PBE0-D3(BJ)/SMD//B3LYP-D4 predicts that the aqueous cleavage of the Si-Si bond of SiH(NH2)2-SiH3 (a cluster model of silicon-rich nitride) by F⁻ (3 added explicit waters, c(etchant) = 1 mol/L, along the associative path) (remark: this method missed its lab check) has a Gibbs energy barrier at 25 °C (largest rise from the reactants or any minimum reached first) of 58.8 kJ/mol and a log10 of the Eyring rate per bond in s⁻¹ (25 °C, 1 mol/L of etchant) of 2.5. HISS gives an O vacancy near the a-Al2O3/monolayer-WSe2 interface (molecular O2 reference state, Fermi level at Ev of the WSe2 monolayer, site bonded to 3 Al lying 4.8 Å into amorphous Al2O3 from interface 1) (remark: one site in one model; not checked against measurements) a formation energy (charge +1) of 6.40 eV and a formation energy (charge 0) of 7.06 eV. r²SCAN predicts that oxygen vacancy near the SiO2/Si(110) interface (5.0 Å into the amorphous SiO2 from interface 1, total charge 0, reaction: Si-Si + a free H atom → Si• + H-Si, or a bridge of H) (remark: one path at one site in one model; not checked against measurements) has a forward barrier of 0.94 eV, a reverse barrier of 2.43 eV and a reaction energy (final less initial state) of -1.49 eV. ωB97M(2) with measured sublimation enthalpies gives the reaction 1/3 [CuI]3(g) + 1/8 Si2H6(g) → Cu(s) + 1/4 SiI4(g) + 3/8 H2(g) (remark: the same calculation in ωB97M-V missed its lab check) a reaction enthalpy at 298 K of -0.13 eV. ωB97M-V/SMD//B3LYP-D4 with no outer waters gives the [WO2Cl2(OH)2]²⁻, H⁺/[WOCl2(OH)3]²⁻ couple in aqueous solution (remark: this method missed its lab check; the method's mean absolute error on like measurements is 0.49 V) a standard reduction potential vs SHE of -0.44 V. PBEsol gives the band of the bend of OH bonded to Si (2 modes per cell) at the reacting site before the step O-H* + MoO2Cl2 → O-MoO2Cl* + HCl on OH/H-terminated Si(100)-(2×1) (one of each per dimer, all OH on the same side of the dimer row) (1.2 nm² supercell) (remark: not checked against measurements; rough, from few k-points) an infrared intensity (per cell, summed over both in-plane directions) of 220 km/mol. RPBE at r2SCAN's lattice predicts that a pair made of Al-site B and N-site O in aluminum nitride AlN (charge 0, Cs symmetry, local vibrational mode: the only one, mostly of atoms other than the defect's B and O, in a phonon gap) (remark: its lab check passed, but had no case like this) has a harmonic wavenumber of 587 cm-1. LAK on r2SCAN geometries gives an O atom (bonded to 3 Ga; 3.38 Å from the defect) at an O vacancy (charge +2; the missing O was bonded to 2 Ga and 1 Zn; nearest metals Zn at 2.1 Å, Ga at 2.4 Å, Ga at 2.6 Å, Ga at 2.9 Å and Ga at 3.2 Å) in Ga-Zn-O in the amorphous phase (Ga:Zn at. ratio 5:1) (remark: such values missed their lab check; a learned potential made the glass) a quadrupole coupling C_Q of ¹⁷O of 4.81 MHz. rev-vdW-DF2//r2SCAN+rVV10 predicts that the reaction SiF4(g) → SiF3* + F* (dissociative adsorption) at the two atoms of one dimer (bare Si and bare Si) on 3C-SiC(001)-2×1 with H on all other surface sites (surface cell area 1.52 nm²) (remark: r2SCAN+rVV10 missed its lab check on barriers) has an activation barrier (from the adsorbed state) of 0.17 eV, a transition-state energy (relative to the separated reactants) of -0.07 eV, a reverse barrier of 2.48 eV and an overall barrier (largest rise from any state to a later one) of 0.17 eV. r2SCAN on HSE06 geometries gives a Mo interstitial defect in α-Al2O3 (R-3c, no. 167) (charge +1, spin 1/2, about Ci symmetry, nucleus: Al with 6 O at 1.83 to 2.00 Å, 2.85 Å from the atom with the most spin, mean of 2 alike) (remark: the isotropic part lacks core polarization) an isotropic ²⁷Al hyperfine coupling a of 4.88 MHz and an axial ²⁷Al hyperfine coupling b (A∥ = a + 2b) of 0.53 MHz. HSE06 on r2SCAN geometries gives a Zn atom (bonded to 4 O at 1.97 to 2.03 Å) in In-Zn-O in the amorphous phase (In:Zn at. ratio 1:3) (defect-free, melt-quenched sample 6) (remark: such values missed their lab check; a learned potential made the glass) a quadrupole coupling C_Q of ⁶⁷Zn of 15.5 MHz. r2SCAN+rVV10 predicts that the reaction Ge-Se + NH3 → Ge-NH2 + H-Se of one molecule with one Ge-Se bond in glassy GeSe (at one 2.43 Å bond picked for a low transition state, with the attacked Ge bonded to 2 Se and 2 Ge, and the leaving Se to 2 Ge at an angle of 94° to the bond, before the molecule comes) (remark: a learned potential made the glass) has a Bader charge of the attacked Ge of 0.51 e and a Bader charge of the leaving Se of -0.52 e. HSE06 gives a pair made of Hf-site Ba and Hf-site Ti in monoclinic HfO2 (charge -1, spin 1/2, about C1 symmetry, nucleus: Hf with 7 O at 2.01 to 2.32 Å, 2.11 Å from the atom with the most spin) (remark: this charge is never the stable one) a net spin on the atom (in its Voronoi cell) of -0.003 electrons and a net d spin on the atom (in its PAW sphere) of -0.003 electrons. HSE06 ΔSCF on r2SCAN+rVV10 geometries gives a C atom (bonded to 3 H and C; one of 2 alike) of intact adsorbed iPrOH on (0001)-oriented wurtzite-phase ZnO, surface-hydroxylated to 5.6 bridging OH groups/nm² (at a coverage of 0.92/nm²) (remark: the slab has an unscreened polarization field; the slab's own field lowers the top's lines by roughly 0.2 eV against the substrate's; at best metastable, as a reacted form is lower; a bond of the surface opens) a core-level C 1s binding energy (from the vacuum level of the adsorbate-free surface, calibrated to one measured line) of 288.87 eV. RPBE//rev-vdW-DF2 predicts that the reaction Ru(Me-amd)2(CO)2* → Ru(CH3NC(CH3)NCH2)(Me-amd)(CO)2* + H* on Ru(0001) precovered with 12.6 Si per nm² (1.59 nm² cell, Me-amd: N,N'-dimethylacetamidinate) (remark: the layer has a lower arrangement that the search missed; the surface itself rearranges; the search may have missed a lower arrangement of the layer) has an energy of the transition state relative to the gas-phase reactant of 0.83 eV. r²SCAN gives Nb at the Rh/TaN coincidence phase boundary, (111) plane of Rh against the Ta-terminated (0001) plane of WC-type TaN (Γ = 1/1.00 atoms/nm², 16:13 interface supercell, twisted by 13.9°, TaN lattice strained 1.5% and 1.5%) (remark: not checked against measurements; an idealized interface, with no sites tried inside the TaN; the host has moments that may be an artifact; the conductor would break within itself first) a free-surface segregation energy from a substitutional site in bulk Rh (negative if bound) (solute on the TaN fracture surface) of 2.46 eV. r²SCAN predicts that an In atom (with a share of the trapped electrons; neighbours O at 2.14, 2.15, 2.18 and 2.32 Å; nearest metal Ga at 2.59 Å; 2.27 Å from the defect) at an O vacancy holding one H (charge -1; as H on metal; the missing O was bonded to 2 In, 1 Ga and 1 Zn; nearest metals Zn at 2.0 Å, Ga at 2.1 Å, In at 2.3 Å, In at 2.5 Å and In at 3.2 Å) in In-Ga-Zn oxide (amorphous, 3:1:1 metal atomic ratio) (remark: not checked against measurements; a learned potential made the glass; it may ionize in a larger cell; metals trap two of the electrons, and in HSE06 such forms are almost never as stable as charge +1; without the cell's charged background, about 0.2 eV higher per unit of positive charge; with the core hole its sign may differ) has an initial-state In 1s binding-energy shift (relative to its element's mean in the defect-free film) of -0.07 eV and an initial-state In 1s binding-energy shift (relative to the same atom without the defect) of 0.23 eV. HSE06 on r2SCAN geometries gives a Zn atom (bonded to 4 O; 3.43 Å from the defect) at an O vacancy holding one H (charge -1; as H on metal; the missing O was bonded to 1 Ga and 3 Zn; nearest metals Zn at 1.3 Å, Ga at 1.7 Å, Zn at 2.0 Å, Zn at 2.1 Å and Zn at 3.2 Å) in Ga-Zn-O in the amorphous phase (Ga:Zn at. ratio 1:2) (remark: such values missed their lab check; a learned potential made the glass; it may ionize in a larger cell; metals trap two of the electrons, and in HSE06 such forms are almost never as stable as charge +1) a quadrupole coupling C_Q of ⁶⁷Zn of 19.1 MHz. PBEsol ΔSCF on r2SCAN geometries gives an O atom (bonded to 3 Ti at 2.06 to 2.54 Å and 2 Hf at 2.17 to 2.27 Å; 2.6 Å from the defect's centre; 1.5 Å outside the electrode's outer plane that the polarization points away from) at interstitial H (1.8 Å into the orthorhombic Hf0.5Zr0.5O2 from the electrode's outer plane that the polarization points away from) in a stack of orthorhombic Hf0.5Zr0.5O2 sandwiched between two TiN(111) electrodes (remark: atoms' shifts narrowly missed their lab check; one small model of the interface; the stack's own moments are left out) a core-level O 1s binding-energy shift (relative to the same atom without the defect) of -0.18 eV, an initial-state part of the O 1s shift (relative to the same atom without the defect) of -0.16 eV and a final-state (screening) part of the O 1s shift (relative to the same atom without the defect) of -0.02 eV. r2SCAN+rVV10 predicts that the band of the O-H stretch of weakly hydrogen-bonded OH bonded to Si (the lower in wavenumber of 2 such; one mode per cell) at the reacting site before the step O-H* + HfCp(NMe2)3 → O-Hf(NMe2)3* + CpH on OH-terminated α-cristobalite SiO2(101) with 4.9 single Si-OH groups per nm² (1.6 nm² supercell) (remark: not checked against measurements) has an infrared intensity (per cell, field normal to the surface) of 18 km/mol. r2SCAN+rVV10 gives polar orthorhombic (Pca21) Hf0.5Zr0.5O2 with Sr on 3.12% of the cation sites and compensating vacancies on 1.56% of the O sites ((111) film at -2% biaxial strain, one quasi-random Zr16Hf15SrO63 cell) a mean bond length of Sr of 2.425 Å. r²SCAN predicts that polar orthorhombic (Pca21) ZrO2 with Zn on 3.12% of the cation sites and compensating vacancies on 1.56% of the O sites ((111) film at +2% biaxial strain, one quasi-random Zr31ZnO63 cell, uniform polarization reversal through the tetragonal structure) (remark: not checked against measurements) has a switching barrier of 14.5 meV per formula unit, an energy of the reversed state relative to the start, with the dopants left in place of 5.7 meV per formula unit and a spontaneous polarization (half the charge switched along c) of 40.0 μC/cm². HSE06 gives free-standing 2H-MoTe2 ML with Zr at one Mo site and an H atom adsorbed beside it (remark: the same atoms are lower as another defect; a lower bound, as the guest's own compounds aren't counted; not checked against measurements) a formation energy when neutral (Mo-rich, with Zr from hcp Zr and H from H2 gas) of -0.60 eV and a formation energy when neutral (Te-rich, with Zr from hcp Zr and H from H2 gas) of -1.60 eV. r2SCAN molecular dynamics predicts that one impact of a neutral 25 eV Ar atom on β-phase Si3N4(0001) functionalized with 6.0 OH nm⁻² and 6.0 NH nm⁻² (perpendicular incidence, aimed 0.1 Å off the highest Si atom, path 0.96 Å from O (1.2 Å above the top) and 1.84 Å from H (1.1 Å above the top), substrate at 0 K, depths from the host's highest atom, positive downward, negative above) (remark: one trajectory, not a mean) has a depth of the projectile (at 38.8 fs) of -1.28 Å, a depth of the projectile (at 61.3 fs) of -1.44 Å, a depth of the projectile (at 79.3 fs) of -2.04 Å, a depth of the projectile (at 94.2 fs) of -2.65 Å, a depth of the projectile (at 107.4 fs) of -3.23 Å and a depth of the projectile (at 120.9 fs) of -3.85 Å. one-shot HSE06 on r2SCAN+rVV10 orbitals and geometries gives a free-standing (-111) film of 6 cation layers cut from monoclinic (P21/c) ZrO2 (with 2 H2O taken up on each face, doped with 1 Ge for Zr per 44 Å² cell, dopants in the outermost cation layer) (remark: the same calculation in r2SCAN+rVV10 missed its lab check) a segregation energy from the film's middle (negative if favorable) of -0.676 eV per Ge. rev-vdW-DF2 predicts that SiH2I2* → SiH2I* + I* on Si-terminated IrSi(011) (b < a < c) with 7.6 Si nm⁻² preadsorbed (1.57 nm² surface supercell) (remark: this method missed its lab check on clean surfaces' barriers; DFT didn't follow the whole path; it binds differently on the clean surface; the clean surface's value is doubtful) has an energy of the transition state less that on the clean surface, both relative to the gas of 0.01 eV. r²SCAN gives CaO (Fm-3m) (in tension along [111], other stresses relaxed) (remark: past the first instability in r2SCAN) a volume change (at 35% tensile strain) of 35.2 %, a volume change (at 37.5% tensile strain) of 39.1 %, a volume change (at 40% tensile strain) of 43.2 %, a volume change (at 42.5% tensile strain) of 47.4 %, a volume change (at 45% tensile strain) of 51.8 % and a volume change (at 47.5% tensile strain) of 56.3 %. PBEsol ΔSCF on r2SCAN+rVV10 geometries gives a Cl atom (bonded to Ti of the surface) of the adsorbed product of the step BCl3 → BCl2* + Cl* on bare TiN (100) substrate (at a coverage of 0.86/nm²) (remark: not checked against measurements; the product may have lower forms) a core-level Cl 2p3/2 binding-energy shift (relative to Cl bonded to B in gaseous BCl3, after adding the adsorbate-free surface's work function) of -5.97 eV. optB88-vdW//rev-vdW-DF2 predicts that the reaction Al(N(CH3)2)(iPr-amd)* → Al(iPr-amd)* + N(CH3)2* on Al/Cu-terminated θ-CuAl2(101) (iPr-amd: N,N'-diisopropylacetamidinate) (remark: the same calculation in rev-vdW-DF2 missed its lab check) has an activation barrier from the adsorbed reactant of 0.78 eV. PBEsol predicts that the tungsten silicide W5Si3 (I4/mcm, no. 140) (W5Si3-type phase, under pure shear stress on (010) along [001]) (remark: not checked against measurements) has an engineering shear strain at the peak stress of 22.5 %. ωB97M-V/C-PCM//B3LYP-D4 predicts that the aqueous oxidation of the Si-As bond of SiF3-AsH2 (a cluster model of arsenic-doped silicon) by HO2⁻ (3 additional explicit water molecules, 1 M etchant, stepwise oxidation) (remark: this method missed its lab check; the change with temperature is unreliable) has a log10 of the Eyring rate per bond in s⁻¹ (80 °C, 1 mol/L of etchant) of 6.1. PBEsol predicts that the band of the in-plane vibration of H bonded to three Mo (the highest in wavenumber of 3 such; one mode per cell) at the reacting site after the step SiH3* → SiH2* + H* (earlier: SiH4 dissociates at its bond to H) on Mo(110) (clean) (1.1 nm² supercell) (remark: not checked against measurements; the product may have lower forms) has an infrared intensity (per cell, field normal to the surface) of 0.1 km/mol.